TiNiAl (space group Cmcm) by r2SCAN meta-GGA => density 5.37 g/cm³, energy above competing phases 31 meV/atom, states at Fermi level 0.69 per eV per atom
KVWBr₆ (space group #143) by r2SCAN+U => density 4.07 g/cm³, energy above competing phases 14 meV/atom
Tl₂ThCl₆ (space group #227) by GGA-PBE => density 1.69 g/cm³, energy above competing phases 8 meV/atom, cohesive energy 3.79 eV/atom
Na₃AgO₂ (space group #72) by r2SCAN+rVV10 => density 4.06 g/cm³, energy above competing phases -36 meV/atom, cohesive energy 3.22 eV/atom
ReNi₄ (space group #87) by r2SCAN meta-GGA => density 12.53 g/cm³, cohesive energy 5.26 eV/atom, states at Fermi level 0.525 per eV per atom
MnOsAl (space group P-1) by r2SCAN meta-GGA => density 11.08 g/cm³, cohesive energy 5.34 eV/atom, states at Fermi level 0.287 per eV per atom
WFe2Be (space group Fm-3m) by GGA-PBE => density 11.19 g/cm³, energy above competing phases 16 meV/atom, cohesive energy 5.60 eV/atom, states at Fermi level 0.04 per eV per atom
aluminum phosphate (space group #63) by r2SCAN+rVV10 => density 3.53 g/cm³, energy above competing phases 26 meV/atom, cohesive energy 5.98 eV/atom; vs experiment: AlPO4 (berlinite, P3121): density 2.62 g/cm³ (calculated from X-ray cell)
Cr2GaN (space group P63/mmc) by GGA-PBEsol => density 7.15 g/cm³, states at Fermi level 0.68 per eV per atom; vs experiment: density 6.82 g/cm³ (hexagonal, calculated from lattice parameters)
neptunium tetrafluoride (space group #12) by r2SCAN meta-GGA => density 6.78 g/cm³, cohesive energy 5.50 eV/atom; vs experiment: NpF4 (monoclinic, ZrF4 type, C2/c): density 6.8 g/cm³
BaMnS₂ (space group #62) by r2SCAN meta-GGA => density 4.19 g/cm³, cohesive energy 4.61 eV/atom; vs experiment: density 4.19 g/cm³ (SrZnO2 type, X-ray diffraction)
Mn₂Fe₈Co₇B₂ (space group #65) by GGA-PBE => density 7.98 g/cm³, energy above competing phases 27 meV/atom, cohesive energy 5.12 eV/atom, states at Fermi level 0.66 per eV per atom
TbPtZn (space group #62) by GGA-PBE => density 11.67 g/cm³, energy above competing phases -65 meV/atom, states at Fermi level 0.56 per eV per atom
Ca3Zn4Si2 (space group C2), no spin by r2SCAN meta-GGA => density 4.06 g/cm³, cohesive energy 2.78 eV/atom, states at Fermi level 0.40 per eV per atom
ZrMnFeIr₅ (space group #107) by r2SCAN meta-GGA => density 16.66 g/cm³, cohesive energy 6.65 eV/atom, states at Fermi level 0.664 per eV per atom
YbIF (space group #129) by GGA-PBE => density 6.39 g/cm³, cohesive energy 3.99 eV/atom